* elementary step SiH3Cl* → SiH3* + Cl* on the Si termination of CoSi2(111) at 5.4 nm⁻² Co precoverage, lateral cell area: 1.12 nm²: r2SCAN+rVV10//rev-vdW-DF2 (remark: the same calculation in rev-vdW-DF2 missed its lab check on clean surfaces' barriers; may include the slab's own magnetism; the barrier may be too low, as DFT didn't follow the whole path) reverse activation barrier from the separately adsorbed products 1.05 eV
* Ag adatom on Nb(100): r2SCAN+rVV10 (remark: this method missed its lab check on metal adatoms) adsorption energy from the free atom (negative if bound) -3.215 eV
* In-Zn-O in the amorphous phase (In:Zn at. ratio 2:1), O atom (bonded to 3 In and 1 Zn at 2.10 to 2.19 Å), quenched, defect-free, sample ID 5: r2SCAN with semicore states (remark: such values missed their lab check; a learned potential made the glass) quadrupole coupling C_Q of ¹⁷O 2.16 MHz
* A-lanthanum oxide, C on the O site, μ_tot(q = +4) = 0 μB, μ_tot(q = +3) = 1 μB, q = +3 in a metastable atomic configuration: HSE06 hybrid DFT (remark: it has rearranged away from the named sites; one charge is never the lowest (negative U); an unsure charge correction) transition level above valence band (+4/+3) 3.45 eV, transition level below conduction band (+4/+3) 1.79 eV
* crystalline BAs (F-43m) containing 6.25 Sn_B impurities per hundred B sites (2.3×10²¹ cm⁻³), regularly spaced neutral dopants, constrained to the pristine r2SCAN cell, no SO coupling: HSE06 on r2SCAN geometries (remark: this method missed its lab check) calculated change in the band gap (undoped host with as many electrons in jellium) -0.066 eV, optical effective mass (undoped host with as many electrons in jellium) 0.386 m_e, unscreened plasma energy (undoped host with as many electrons in jellium) 2.86 eV
* molybdenum monocarbide [No. 187], Pt on the Mo site: r2SCAN meta-GGA (remark: not checked against measurements) solution energy (against bulk Pt and bulk Mo) 2.87 eV
* clean GaN(10-10) surface, C atom (bonded to 3 C) of intact adsorbed Pt(MeCp)Me3, areal coverage of 1.01 per square nanometer: HSE06 ΔSCF on r2SCAN+rVV10 geometries (remark: its lab check passed, but had no case like this; partly dissociated, with a bond stretched by over 18%; at best metastable, as a reacted form is lower) core-level C 1s binding energy (from the vacuum level of the adsorbate-free surface, calibrated to one measured line) 289.51 eV
* monoclinic HfO2 [P21/c], Nb on Hf's site next to interstitial F, charge +1, spin 1/2, about C1 symmetry, nucleus: Hf with 7 O at 2.04 to 2.24 Å, 4.23 Å from the atom with the most spin: HSE06 hybrid DFT (remark: the isotropic part lacks core polarization) principal ¹⁷⁷Hf hyperfine value (smallest in size) 8.00 MHz, principal ¹⁷⁷Hf hyperfine value (middle in size) 8.07 MHz, principal ¹⁷⁷Hf hyperfine value (largest in size) 15.2 MHz
* Ga-Zn-O in the amorphous phase (Ga:Zn at. ratio 2:1), O atom (bonded to 2 Ga and 1 Zn; 3.28 Å from the defect) at interstitial H (charge -1; as a hydroxyl; nearest metals Ga at 2.3 Å, Zn at 2.4 Å, Ga at 2.5 Å, Ga at 2.5 Å and Zn at 2.7 Å): r2SCAN meta-GGA (remark: such values missed their lab check; a learned potential made the glass; metals trap two of the electrons; includes a lasting rearrangement of the glass) quadrupole coupling C_Q of ¹⁷O 5.85 MHz, field-gradient asymmetry η 0.36
* In-Ga-O in the amorphous phase (In:Ga at. ratio 1:1), In atom (bonded to 6 O and 1 H; to 6 O without the defect; 2.02 Å from the defect) at an O vacancy with one H 3.2 Å away (charge -1; as H on metal; the missing O was bonded to 1 In and 2 Ga; the metals nearest to the vacant site are In at 1.7 Å, Ga at 1.7 Å, Ga at 2.2 Å, Ga at 2.6 Å and Ga at 3.5 Å): r2SCAN meta-GGA (remark: such values missed their lab check, which had only other elements; a learned potential made the glass; metals trap two of the electrons, and in HSE06 such forms are almost never as stable as charge +1; includes a lasting rearrangement of the glass) quadrupole coupling C_Q of ¹¹⁵In -92 MHz, field-gradient asymmetry η 0.81
* wurtzite AlN [P63mc], O on N's site next to Si on Al's site, charge +1, spin 1/2, about Cs symmetry, nucleus: N with 1 Si at 1.78 Å and 3 Al at 1.92 to 1.95 Å, 1.78 Å from the atom with the most spin, mean of 2 alike: HSE06 hybrid DFT (remark: this charge is never the stable one) isotropic ¹⁴N hyperfine coupling a 22.8 MHz, axial ¹⁴N hyperfine coupling b (A∥ = a + 2b) 2.86 MHz, quadrupole coupling eQVzz/h of ¹⁴N 1.03 MHz, field-gradient asymmetry η 0.17, net spin on the atom (in its Voronoi cell) 0.060 electrons, net s spin on the atom (in its PAW sphere) 0.007 electrons
* amorphous 1:1:2 indium-gallium-zinc oxide, Zn atom (with a share of the trapped electrons; neighbours O at 1.97, 2.03 and 2.08 Å; nearest metal Zn at 2.42 Å; 1.64 Å from the defect) at an O vacancy with one H 2.4 Å away (charge -1; as H on metal; the missing O was bonded to 1 In, 1 Ga and 2 Zn; the metals nearest to the vacant site are Zn at 1.5 Å, Zn at 1.6 Å, In at 2.0 Å, Ga at 3.0 Å and Ga at 3.6 Å): HSE06 ΔSCF on r2SCAN geometries (remark: not checked against measurements; a learned potential made the glass; it may ionize in a larger cell; metals trap two of the electrons, and in HSE06 such forms are almost never as stable as charge +1; includes a lasting rearrangement of the glass; without the cell's charged background, about 0.2 eV higher per unit of positive charge) core-level Zn 2p binding-energy shift (relative to its element's mean in the defect-free film) -0.41 eV
* 4H-silicon carbide, C-O pair (C_i–O_i), 4H polytype, charge -1, Cs symmetry, local vibrational mode: the 5th highest of 5 found about its light atoms, in a phonon gap: r2SCAN meta-GGA (remark: its lab check passed, but had no case like this) harmonic wavenumber 676 cm-1, harmonic wavenumber (¹³C in place of ¹²C at the defect's C) 672 cm-1, harmonic wavenumber (¹⁸O in place of ¹⁶O at the defect's O) 673 cm-1
* vapor-phase conversion of Ru(PF3)4 into RuH(CH3)(PF3)4 via CH4 oxidative addition: transition-state theory with Eckart tunneling on ωB97M-V//ωB97X-D3(BJ) (remark: this method missed its lab check on rates; may be far slower at low pressure) log10 of the reaction probability per collision (100 °C, high-pressure limit) -5.7, log10 of the reaction probability per collision (200 °C, high-pressure limit) -5.4, log10 of the reaction probability per collision (300 °C, high-pressure limit) -5.2, log10 of the reaction probability per collision (400 °C, high-pressure limit) -5.1
* Be/Ti co-substituted wurtzite AlN with cation-site fractions of 4.17% Be and 4.17% Ti, zero stress, one Al44Be2Ti2N48 special quasirandom structure (SQS): DFT-LDA (remark: the same calculation in r2SCAN+rVV10 missed its lab check) electromechanical coupling kt² 8.5 %
* monoclinic gallium oxide, Fe-Zn pair (Fe_Ga–Zn_Ga), charge -1, spin 5/2, on the Ga site with 4 O at a mean 1.84 Å and the Ga site with 6 O at a mean 2.00 Å, about C1 symmetry, nucleus: O with 3 Ga at 1.85 to 2.09 Å and 1 Fe at 2.15 Å, 2.15 Å from the atom with the most spin: PBEsol on HSE06 geometries isotropic ¹⁷O hyperfine coupling a -10.0 MHz, axial ¹⁷O hyperfine coupling b (A∥ = a + 2b) -2.70 MHz, quadrupole coupling eQVzz/h of ¹⁷O -2.64 MHz, net spin on the atom (in its Voronoi cell) 0.081 electrons
* alpha-quartz silica [No. 154], N-Li pair (N_O–Li_i), μ_tot(q = -1) = 1 μB, μ_tot(q = -2) = 0 μB, q = -2 in a metastable atomic configuration: DD-r2SCAN (remark: one charge is never the lowest (negative U); the pair isn't bound at some charges; such barriers missed their lab check, and real ones can be far lower) classical capture barrier from the configuration-coordinate curves (electron capture at charge -1) 0.21 eV, Marcus capture barrier (electron capture at charge -1) 0.12 eV
* Rh(acac)3* ⟶ Rh(CH3C(O)CHC(CH2)O)(acac)2* + H* over Rh(211) at a precoverage of 5.6 NH nm⁻², 1.78 nm² cell, acac: acetylacetonate: harmonic transition-state theory on r2SCAN+rVV10//rev-vdW-DF2 (remark: the same calculation in rev-vdW-DF2 missed its lab check on clean surfaces' barriers; the slab's lower magnetic state isn't used; may be too fast, as any rise to the separated fragments isn't counted) log10 of the forward rate constant in s⁻¹ (200 °C) 7.2, log10 of the forward rate constant in s⁻¹ (300 °C) 8.0, log10 of the forward rate constant in s⁻¹ (400 °C) 8.5
* reaction RuCp2* → Ru(cyclo[CCHCHCHCH])(Cp)* + H* on Ru(10-15) precovered with 8.9 CO per nm², lateral cell area: 1.69 nm²: RPBE//rev-vdW-DF2 (remark: an adsorbate's ring lies on the surface, and has nearly left its metal; the reactant is unbound in this method, so this means little) activation barrier from the adsorbed reactant 0.99 eV
* second transition state (TS2) in the mechanism by which H3PO4 cleaves the Sn–O bond of Sn(OH)3-OSn(OH)3 (a cluster representing SnO2) in water, 1 further explicit water, etchant at 1 mol/L, a path on which the metal first binds the new group; at this point: H transfer: B3LYP-D4/C-PCM Sn-O distance (bond to the leaving group) 2.034 Å, magnitude of the imaginary frequency 680 cm-1
* c-indium oxide, vacancy-F pair (V_In–F_i), In sublattice position coordinated by 6 O atoms, mean separation 2.19 Å, total spin magnetization 2 μB (charge state 0), 1 μB (charge state -1): HSE06 hybrid DFT (remark: the same atoms are lower as another defect; one charge is never the lowest (negative U); such barriers missed their lab check, and real ones can be far lower) classical capture barrier from the configuration-coordinate curves (electron capture at charge 0) 0.18 eV
* Cu2Al3 [No. 164], isolated 1.43 nm thick (11-20) slab, 7-atomic-layer-thick film: r2SCAN meta-GGA density of states at the Fermi level 0.239 states/(eV atom)
* amorphous 1:1:4 indium-gallium-zinc oxide, Zn atom (bonded to 4 O; 3.33 Å from the defect) at an O vacancy (charge +2; the missing O was bonded to 2 In and 2 Zn; nearest metals Zn at 2.2 Å, Zn at 2.2 Å, Ga at 2.7 Å, In at 2.8 Å and In at 2.9 Å): LAK on r2SCAN geometries (remark: such values missed their lab check; a learned potential made the glass) quadrupole coupling C_Q of ⁶⁷Zn 25.6 MHz
* breaking of the Si-N bond of Si(OSiH3)(NH2)2-NHSiH3 by a pair of HF in water (silicon oxynitride cluster model), 3 more waters included explicitly, 1 mol dm⁻³ etchant with its components already associated, proceeds associatively: B3LYP-D4/C-PCM (remark: this method missed its lab check; probably overstates the barrier, as another protonated group would leave first; another path, with a much lower barrier, may be taken instead; ωB97M-V's Si-N barriers are far below those from measured etch rates) Gibbs energy rise at 25 °C (between the two points that set ωB97M-V's barrier) 17.6 kJ/mol